DFT results

When Sb on Ga's site in β-Ga2O3 in C2/m (on the Ga site with 6 O neighbours at a mean 2.00 Å, net spin 0 μB at charge +2 and 1 μB at charge +1) is calculated with HISS (remark: one charge is never the lowest (negative U); the host also self-traps holes; such values missed their lab check), the FWHM at 0 K of the luminescence from hole capture by a centre of charge +1 is 0.71 eV. We ran DD-RSH-CAM on Nb_Zn in ZnSe (zinc selenide) and found that its minimum stable charge q_min is 0.00 e. When (Y, Mo) co-doped monoclinic ZrO2 (P21/c) with 6.25% Y and 3.12% Mo on the cation sites (σ = 0, single SQS configuration, Zr29Y2MoO64) is calculated with r2SCAN (remark: not checked against measurements), the one third of the trace of the optical dielectric tensor is 4.91. We ran RPBE on r2SCAN geometries on dissolved Y in Mo in Im-3m (remark: the same calculation in r2SCAN missed its lab check on differences between solutes) and found that its Q_vac (equilibrium, from the most stable site) is 3.74 eV. We ran r2SCAN+rVV10 on a Si atom (bonded to 3 Cl and Si; one of 2 alike) of intact adsorbed Si2Cl6 on bare AlN(10-10) (coverage 1.08 per nm²) (remark: at best metastable, as a reacted form is lower) and found that its shortest Si–Cl bond length is 2.01 Å, its longest Si–Cl bond is 2.08 Å, its d(Si–Si) is 2.35 Å and its height z (z = 0 at the top heavy atom of the adsorbate-free surface) is 3.3 Å. We ran LDA on Ce-doped polar orthorhombic ZrO2 (Pca2₁) with Ce on 6.25% of cation sites (epitaxial constraint: polar phase (111), biaxial strain +1%, orientation of lowest energy for this phase, 1 SQS, Zr30Ce2O64) (remark: not checked against measurements) and found that its film energy relative to the polar orthorhombic phase (Pca2_1) film is 0.0 meV per formula unit. We ran harmonic transition-state theory on r2SCAN+rVV10//rev-vdW-DF2 on the reaction Ru(C6H6)(chd)* → Ru(cyclo[CCHCHCHCHCH])(chd)* + H* on Al-terminated RuAl(100) precovered with 4.3 C2H5 per nm² (1.61 nm² cell, chd: 1,3-cyclohexadiene) (remark: the same calculation in rev-vdW-DF2 missed its lab check on clean surfaces' barriers; the barrier may be too high, as the path starts above the reactants' lowest state; the barrier may be too low, as DFT didn't follow the whole path; may be too fast, as any rise to the separated fragments isn't counted) and found that its log10 of the forward rate coefficient in s⁻¹ at 200 °C is -4.8, its log10 of the forward rate coefficient in s⁻¹ at 300 °C is -1.9, its log10 of the forward rate coefficient in s⁻¹ at 400 °C is 0.1 and its decadic logarithm of the reactive sticking coefficient at 300 °C in the absence of blocking by the layer is -14.2. When a Mg atom (in C5H5Mg; bonded to 5 C, and to 3 N of the surface) of the adsorbed product of the step N-H* + MgCp2 → N-Mg(C5H5)* + CpH on TiN(111), with a full layer of NH in the places of the next N (coverage 1.08 per nm²) is calculated with RPBE ΔSCF on r2SCAN+rVV10 geometries (remark: not checked against measurements; an idealized termination; the product may have lower forms), the core-level Mg 2p3/2 binding-energy shift (relative to Mg bonded to 10 C in gaseous MgCp2, after adding the adsorbate-free surface's work function) is -3.75 eV. We ran r2SCAN+rVV10 on the band of the bend of OH bonded to Si (mixed with the antisymmetric Si-O stretch of O bonded to two Si; the higher in wavenumber of 2 such; one mode per cell) at the reacting site after the step O-SiMe3* + SiH(NMe2)3 → O-SiH(NMe2)2* + SiMe3(NMe2) (earlier: SiMe3(NMe2) binds at O-H and loses NMe2 as HNMe2) on Q³ α-cristobalite SiO2(101) surface (4.9 SiOH nm⁻²) (simulation cell of 1.6 nm²) (remark: such values missed their lab check in r2SCAN+rVV10; the product may have lower forms) and found that its harmonic frequency ω is 1081 cm^-1. We ran PBE0-D3(BJ)//ωB97X-D3(BJ) on the gas-phase adduct of Ti(CH3O)3I with CH3OH preceding protonolysis to Ti(CH3O)4 and HI (spin multiplicity 1) (remark: not checked against measurements) and found that its enthalpy relative to the separated reactants at 298 K is -41.3 kJ mol⁻¹. We ran r2SCAN on P on O's site in Dy2O3 in Ia-3 and found that its d_min(P–O), q = +7 is 1.53 Å and its P displacement from the ideal lattice site, charge state +7 is 1.95 Å. When the reaction F(g) → F(surface) on initially bare Si(111), with adatoms and rest atoms (2×2), after adsorbing 1.3 F per nm² (1.53 nm² cell) is calculated with rev-vdW-DF2//r2SCAN+rVV10 (remark: r2SCAN+rVV10 missed its lab check on metals), the average ΔE of reaction over the coverage range from zero to the present coverage is -5.71 eV. We ran PBE0-D3(BJ)//ωB97X-D3(BJ) on an intermediate in the gas-phase ligand-exchange reaction W(CH3)F5 + Al(CH3)3 → W(CH3)2F4 + Al(CH3)2F (total spin 0, having both the existing and the new bonds) (remark: not checked against measurements) and found that its enthalpy relative to the separated reactants at 298 K is -81.3 kJ mol⁻¹. When randomly placed Ar atoms on Ru sites in Ru in P63/mmc (6.2 per 100 lattice sites) is calculated with r2SCAN on PBEsol geometries, the rough proportion of the projected density of states (PDOS) at the Fermi energy due to ruthenium is 98 % and the rough proportion of the projected density of states (PDOS) at the Fermi energy due to argon is 2 %. When dissolved K in CuAl2 in I4/mcm (rich limits set by the pure elements or spontaneous vacancies, ignoring other compounds) is calculated with RPBE on r2SCAN geometries (remark: the same calculation in r2SCAN missed its lab check), the equilibrium activation energy Q for diffusion via Al vacancies in the Cu-rich limit, measured from its lowest-energy site is 1.48 eV and the Q (V_Al mechanism, equilibrium, Al-rich, from the most stable site) is 1.71 eV. When one Ga atom replacing one Al atom 5.7 Å under the Al-terminated (100) face of NiAl is calculated with RPBE on rescaled rev-vdW-DF2 geometries (remark: the same calculation in rev-vdW-DF2 missed its lab check on pure metals; the clean slab may be magnetic), the substitutional impurity formation energy (μ_Ga set by gaseous GaH3 minus 3/2 H2, μ_Al by bulk solid Al) is -0.55 eV.